First-principles data

vdW-DF3-opt2 predicts that Ca2ScNbO6 (calcium scandium niobium oxide) in R-3, #148 has a minimum optical phonon frequency ω_min at the Γ point (imaginary modes negative) of -99.08 cm⁻¹.

PET-OMat-S (machine-learned potential) gives HfMg4O8Si in F-43m, #216 a minimum optical phonon frequency ω_min at the Γ point (imaginary modes negative) of 138.7 cm⁻¹, a κ_l,avg (300 K) of 6.454 W/(m·K) and a mean κ_lat of the monoisotopic crystal at T = 300 K of 6.503 W/(m·K).

r2SCAN meta-GGA gives NiPtF6 (nickel platinum fluoride) in R-3, #148 (+1.5% biaxial strain in the (10-10) plane) a minimum optical phonon frequency ω_min at the Γ point (imaginary modes negative) of 148.1 cm⁻¹.

DFT (PBEsol) predicts that Al7P2Sb5 in R3m has a minimum optical phonon frequency ω_min at the Γ point (imaginary modes negative) of 31.73 cm⁻¹, a κ_l,avg (300 K) of 18.95 W/(m·K), a κ_L perpendicular to c at 300 K of 20.79 W/(m·K) and a mean κ_lat of the monoisotopic crystal at T = 300 K of 19.19 W/(m·K).

HSE06 hybrid DFT predicts that B3CW6 in Amm2, #38 has a minimum optical phonon frequency ω_min at the Γ point (imaginary modes negative) of 63.84 cm⁻¹.

DFT (PBEsol) predicts that YIn3O6 (yttrium indium oxide) in R3, #146 has a minimum optical phonon frequency ω_min at the Γ point (imaginary modes negative) of 128.5 cm⁻¹, an average ε_∞ of 4.758, an orientationally averaged refractive index in the long-wavelength limit of 2.181 and a linear birefringence (e-ray index minus o-ray index) of -0.066.

PET-OMat-S (machine-learned potential) predicts that In2Ga2NAs3 in R3m has a minimum optical phonon frequency ω_min at the Γ point (imaginary modes negative) of 36.27 cm⁻¹.

PET-OMAD-S (machine-learned potential) predicts that Ta4V2C3 (tantalum vanadium carbide) in P3m1, #156 has a minimum optical phonon frequency ω_min at the Γ point (imaginary modes negative) of 45.27 cm⁻¹.

BEEF-vdW predicts that the Ti-Mo-W-Al compound TiMoWAl in P4mm, #99 has a minimum optical phonon frequency ω_min at the Γ point (imaginary modes negative) of 173.8 cm⁻¹.

PET-OMAD-S (machine-learned potential) predicts that Br2Cl2Cs2Pt in Pmm2, #25 (-1% biaxial strain in the (001) plane) has a minimum optical phonon frequency ω_min at the Γ point (imaginary modes negative) of 50.27 cm⁻¹.

r2SCAN meta-GGA gives KCaBr3 (potassium calcium bromide) in Cmcm, #63 (-0.75% biaxial strain in the (001) plane) a minimum optical phonon frequency ω_min at the Γ point (imaginary modes negative) of 41.89 cm⁻¹.

r2SCAN+rVV10 gives ordered Sn0.25Ge0.75Se0.25Te0.75 in Pm, #6 (-1.5% biaxial strain in the (001) plane, other dimensions held) a minimum optical phonon frequency ω_min at the Γ point (imaginary modes negative) of 25.16 cm⁻¹.

DFT-LDA gives Ge2SnTe2Ti in P4mm, #99 (+2.4% uniaxial strain along [001]) a minimum optical phonon frequency ω_min at the Γ point (imaginary modes negative) of 29.98 cm⁻¹.

r2SCAN meta-GGA predicts that the Zr-Au-Ag compound Zr2AuAg in Cmmm, #65 has a minimum optical phonon frequency ω_min at the Γ point (imaginary modes negative) of 64.62 cm⁻¹.

PET-OMAD-S (machine-learned potential) gives VNbMo6 in Amm2 a minimum optical phonon frequency ω_min at the Γ point (imaginary modes negative) of 171.2 cm⁻¹.

DFT (PBEsol) predicts that the Sr-Ag-Al compound SrAgAl6 in P4/mmm, #123 has a minimum optical phonon frequency ω_min at the Γ point (imaginary modes negative) of 72.44 cm⁻¹, a 300 K lattice-scattering resistivity in the basal plane of 14.50 μΩ cm, a phonon contribution to the c-axis resistivity at 300 K of 25.67 μΩ cm, a λ_e-ph of 0.356 and a 300 K electron mean free path of 11.54 nm.

PET-OMAD-S (machine-learned potential) gives the Mg-Y-Sc compound Mg2Y3Sc in P4/mmm, #123 (-3% uniaxial strain along [100]) a minimum optical phonon frequency ω_min at the Γ point (imaginary modes negative) of 77.97 cm⁻¹.

r2SCAN meta-GGA predicts that ZnHfN2 (zinc hafnium nitride) in I-42d, #122 (+2.4% biaxial strain in the (001) plane) has a minimum optical phonon frequency ω_min at the Γ point (imaginary modes negative) of 143.6 cm⁻¹, an average ε_∞ of 6.231, an orientationally averaged refractive index in the long-wavelength limit of 2.496 and a linear birefringence (e-ray index minus o-ray index) of 0.004.

DFT (PBEsol) predicts that ordered MgHf0.5Ti0.5O3 in R3, #146 (+0.75% uniaxial strain along [0001]) has a minimum optical phonon frequency ω_min at the Γ point (imaginary modes negative) of 185.9 cm⁻¹, an average ε_∞ of 4.728, an orientationally averaged refractive index in the long-wavelength limit of 2.174 and a linear birefringence (e-ray index minus o-ray index) of -0.046.

SevenNet-l3i5 (machine-learned potential) predicts that LaNiSiN in P4/nmm has a minimum optical phonon frequency ω_min at the Γ point (imaginary modes negative) of 70.82 cm⁻¹.

DFT (PBEsol) gives the Y-Au-Li compound Y4Au3Li in P4/mmm, #123 (+2.4% biaxial strain in the (001) plane, other dimensions held) a minimum optical phonon frequency ω_min at the Γ point (imaginary modes negative) of 31.93 cm⁻¹.

PET-OMAD-S (machine-learned potential) predicts that Ba2LuWO6 (barium lutetium tungsten oxide) in C2/m, #12 has a minimum optical phonon frequency ω_min at the Γ point (imaginary modes negative) of -47.51 cm⁻¹.

r2SCAN meta-GGA predicts that the Ca-Ir-Sn compound CaIrSn in P4/nmm, #129 (+3% biaxial strain in the (001) plane) has a minimum optical phonon frequency ω_min at the Γ point (imaginary modes negative) of 77.22 cm⁻¹.

DFT-LDA gives SrCa2O3 (strontium calcium oxide) in P-3m1, #164 a minimum optical phonon frequency ω_min at the Γ point (imaginary modes negative) of 124.0 cm⁻¹, an average ε_∞ of 3.902, an orientationally averaged refractive index in the long-wavelength limit of 1.975 and a linear birefringence (e-ray index minus o-ray index) of 0.002.

DFT-LDA gives the Mo-Co-Al compound MoCo2Al3 in P4/mmm, #123 a minimum optical phonon frequency ω_min at the Γ point (imaginary modes negative) of 134.4 cm⁻¹.

HSE06 hybrid DFT gives AgCuCdSiTe4 in I-4 (+2% biaxial strain in the (110) plane, other dimensions held) a minimum optical phonon frequency ω_min at the Γ point (imaginary modes negative) of 40.01 cm⁻¹.

DFT (PBEsol) gives LiCdInSe3 (lithium cadmium indium selenide) in Cm, #8 (+2.4% biaxial strain in the (001) plane, other dimensions held) a minimum optical phonon frequency ω_min at the Γ point (imaginary modes negative) of 48.06 cm⁻¹.

SevenNet-l3i5 (machine-learned potential) predicts that MgSc3O (magnesium scandium oxide) in Pm-3m, #221 (+1.5% shear strain between [110] and [001]) has a minimum optical phonon frequency ω_min at the Γ point (imaginary modes negative) of 71.38 cm⁻¹.

DFT (PBEsol) gives the Nb-Co-Mo compound NbCoMo4 in Cmm2, #35 (+0.8% biaxial strain in the (001) plane) a minimum optical phonon frequency ω_min at the Γ point (imaginary modes negative) of -56.54 cm⁻¹.

SG4 gives LiRhF4 (lithium rhodium fluoride) in Cmmm, #65 (+2.4% uniaxial strain along [010]) a minimum optical phonon frequency ω_min at the Γ point (imaginary modes negative) of 56.98 cm⁻¹.

DFT (PBEsol) gives AgAuGa4In2La2 in C2, #5 (+0.8% biaxial strain in the (001) plane) a minimum optical phonon frequency ω_min at the Γ point (imaginary modes negative) of 44.38 cm⁻¹.

PET-OMAD-S (machine-learned potential) gives Cd2Zn2Se3Te in Pm (+6.75% shear strain between [001] and [010]) a minimum optical phonon frequency ω_min at the Γ point (imaginary modes negative) of 32.20 cm⁻¹.